Calculated properties

r²SCAN predicts that TaRhCu [Imm2, orthorhombic] has a mass per unit volume of 13.41 g cm⁻³, an E$_{compound}$ − E$_{competing}$ phases of 21 meV atom⁻¹, a cohesive energy per atom of 6.10 eV/atom and an electronic density of states at the Fermi level N(E$_F$) of 0.58 per eV per atom.